First-principles data

With r2SCAN on r2SCAN+rVV10 geometries, we obtain for 2H-stacked WSe₂ (P63/mmc) in which rhenium substitutes for 2% of the tungsten atoms (impurity density 3.2×10²⁰ cm⁻³) (bulk vdW solid, neutral dopant array, undoped-host lattice parameters from r2SCAN+rVV10, site point group mm2, SOC off) (remark: not checked against measurements; another form is close in energy, and other methods may prefer it) a Re contribution to the conduction band minimum of 4.8 % and a minority-spin CBM minus majority-spin CBM of -0.052 eV.